DFT results

Q: What does harmonic transition-state theory on r²SCAN+rVV10//rev-vdW-DF2 give for SiCl2(ad) → SiCl(ad) + Cl(ad) on Co/Si-terminated CoSi(100) precovered with 10.2 × 10¹⁴ O atoms/cm² (1.17 nm² surface supercell) (remark: the same calculation in rev-vdW-DF2 missed its lab check on clean surfaces' barriers; the surface itself rearranges; the energy of spin polarization is rev-vdW-DF2's; the layer rearranges into a lower form than its reference; an adsorbed state may be short-lived; the layer has a lower arrangement that the search missed; the saddle has no imaginary mode on a rigid slab; may include a further rebuilding of the surface; the slab's lower magnetic state isn't used; may be too fast, as any rise to the separated fragments isn't counted)?
A: The lg(k_rev/s⁻¹) at 300 °C, site-normalised, unit coverages is 4.4.

Q: What does transition-state theory on r²SCAN+rVV10 give for MoCl5 adsorbed on a full inhibitor layer of butanethiol (bound by BuSH + OH* → C4H9S* + H2O; 3.3 per nm²) on amorphous HfO2 with 6.7 OH per nm² (1.19 nm² cell, gas at 10 Pa) (remark: not checked against measurements; one patch of a glass that a learned potential made; with estimated vibrations)?
A: The log10 of the equilibrium fractional coverage by the intact molecule at 400 °C, ignoring reactions is -3.2.